DFT results

Crystal, Theory, Remark, Result
isolated iridium adatom on the (111) surface of aluminum subjected to 1.5% tensile biaxial strain, GGA-PBEsol, "not checked against measurements; the adatom is metastable, as it's lower once it enters or rearranges the surface; it's partly embedded in the top layer", E_a for hopping along the fast-diffusion direction 0.479 eV; activation energy for adatom exchange with a surface atom 0.010 eV
single adatom of Co on Cu(111) with one quarter of its top-layer sites taken by W, r2SCAN+rVV10, "not checked against measurements; the adatom is metastable, as it's lower once it enters or rearranges the surface; it may sink or react before it hops; functionals disagree on its spin; the added element's arrangement is assumed", E_a for hopping along the fast-diffusion direction 0.395 eV; activation energy for adatom exchange with a surface atom 0.583 eV
"lone S ad-atom directly on NiAl(110), with no layer in between", rev-vdW-DF2, the same calculation in r2SCAN+rVV10 missed its lab check on barriers, E_a for hopping along the fast-diffusion direction 0.538 eV
single P adatom on the adsorbate-free Ti-terminated TiN(111) face, RPBE, the same calculation in r2SCAN+rVV10 missed its lab check on barriers; the program warned about an electronic state; the slab's magnetism may be an artefact, E_a for hopping along the fast-diffusion direction 0.212 eV